TiCl4 adsorbed on bare amorphous Al2O3, coverage 0.90 per nm², intact by r2SCAN+rVV10 (remark: one small patch, and a learned potential made the glass; at best metastable, as a reacted form is lower in r2SCAN+rVV10) => total Bader charge summed over the adsorbate atoms, net of nuclear charge -0.35 e, change in vacuum level on adsorption 0.35 eV
β-Si3N4(0001) with 6.0 NH2 and 6.0 NH per nm², after replacing 2.0 NH2 per nm² by Cl, 1.50 nm² cell by HSE06//r2SCAN+rVV10 => shift of the vacuum level from the unmodified surface, relative to the potential deep in the slab 0.85 eV
5-layer stack of MoS2 in AbA BcB CbC AcA CaC stacking, stacking sequence read from the bottom up, capital letters denote anions by rev-vdW-DF2 with spin-orbit coupling (remark: not checked against measurements) => CBM at 0.53 of Γ→K vs. vacuum (top surface) -4.570 eV, wavefunction weight on layer 1 from the bottom at the conduction band edge E$_c$ 4 %, wavefunction weight on layer 2 from the bottom at the conduction band edge E$_c$ 12 %, wavefunction weight on layer 3 from the bottom at the conduction band edge E$_c$ 27 %, wavefunction weight on layer 4 from the bottom at the conduction band edge E$_c$ 41 %, wavefunction weight on layer 5 from the bottom at the conduction band edge E$_c$ 16 %
clean Si(100)-p(2×2) buckled-dimer surface after addition of 13.5 H atoms per nm², recoil ejection of SiH3 from the surface, T = 0 K, supercell area 1.18 nm², one trajectory following a 3.858 eV outward normal recoil of the whole SiH$_3$ species, with its Si atom 0.90 Å deeper than the topmost atom and 1 Si–Si bond to the surface by r2SCAN molecular dynamics => maximum magnitude of the restoring force acting on the outgoing SiH$_3$ 2.11 eV/Å, Δz of SiH$_3$ at F$_{max}$ 0.68 Å, polar ejection angle θ of SiH$_3$ at the moment of escape 19 deg, translational kinetic energy of SiH$_3$ parallel to the surface at the moment of escape 0.03 eV, rotational and vibrational kinetic energy of SiH$_3$ on leaving the surface 0.00 eV, E$_{kin}$ of the slab at the instant the ejected SiH$_3$ clears the surface 0.20 eV
quartz (silicon dioxide) [P3$_2$21], interstitial Au, charge 0, spin 1/2, about C1 symmetry, nucleus: O with 2 Si at 1.62 to 1.70 Å, 2.58 Å from the atom with the most spin by DD-PBE0 on HSE06 geometries (remark: this charge is never the stable one) => ¹⁷O A$_{iso}$ -82.6 MHz, ¹⁷O dipolar hyperfine coupling T (A∥ = a$_{iso}$ + 2T) -24.9 MHz, oxygen-17 quadrupole coupling constant (QCC) -4.96 MHz, site spin magnetisation (Voronoi-cell integration) 0.150 electrons
underdense amorphous InGaZnO$_4$ of density 5.24 g/cm³, O atom (bonded to 1 In, 1 Ga and 1 Zn; 3.90 Å from the defect) at interstitial H (charge -1; as a hydroxyl; nearest metals In at 2.5 Å, In at 2.7 Å, Zn at 2.8 Å, In at 2.8 Å and In at 3.1 Å) by LAK on r2SCAN geometries (remark: such values missed their lab check; a learned potential made the glass; metals trap two of the electrons, and in HSE06 such forms are almost never as stable as charge +1; includes a lasting rearrangement of the glass; the sign means little, as η is near 1) => electric quadrupole coupling constant C_Q of the O-17 nucleus 4.85 MHz
BHCl$_2$* → BHCl* + Cl* on Ru(0001) by harmonic transition-state theory on RPBE//rev-vdW-DF2 => base-10 logarithm of the forward reaction rate constant in s⁻¹ at 200 °C 11.8, base-10 logarithm of the forward reaction rate constant in s⁻¹ at 300 °C 12.0, base-10 logarithm of the forward reaction rate constant in s⁻¹ at 400 °C 12.1, lg(k$_{rev}$/s⁻¹) at 300 °C, site-normalised, unit coverages 5.8, log₁₀ of the surface reaction probability per collision from the gas phase at 300 °C 0.0
the (21-33) twin boundary in WC-type TaN by r2SCAN + Landauer transport (remark: this method missed its lab check on pure metals' clean boundaries; a lower structure may exist; sensitive to the cell, as the crystal has few channels) => specific resistance 74.9 fΩ m², average electron reflection coefficient 69.1 %, ballistic Landauer conductance per unit area 0.009225 ×10¹⁵ S/m²